With RPBE//rev-vdW-DF2, we obtain for the decomposition of adsorbed Mo(acac)3 to adsorbed Mo(acac)2 and adsorbed acetylacetonate on the molybdenum (110) surface precovered with 24.0 boron atoms per square nanometer (1.75 nm² cell, acac: acetylacetonate) (remark: the search may have missed a lower arrangement of the layer; DFT didn't follow the whole path; it binds differently on the clean surface) a change in transition-state energy from the clean surface, with both energies relative to the gas of 1.34 eV. Calculations on the reaction HI* → H* + I* on Ru(0001) precovered with 1.3 hfac per nm² (1.59 nm² cell, hfac: hexafluoroacetylacetonate) with r²SCAN+rVV10//rev-vdW-DF2 (remark: the same calculation in rev-vdW-DF2 missed its lab check on clean surfaces' barriers; the clean surface's value is doubtful; the saddle is mainly another motion than the bond's breaking; the clean surface's cell may differ in width) yield a change in transition-state energy from the clean surface, with both energies relative to the gas of -0.18 eV. With rev-vdW-DF2, we obtain for the reaction Rh(EtCp)(chd)* → Rh(cyclo[C(CHCH3)CHCHCHCH])(chd)* + H* on Rh(211) precovered with 7.3 CO per nm² (1.78 nm² cell, chd: 1,3-cyclohexadiene) (remark: this method missed its lab check on clean surfaces' barriers; it binds differently on the clean surface) a change in transition-state energy from the clean surface, with both energies relative to the gas of 0.88 eV.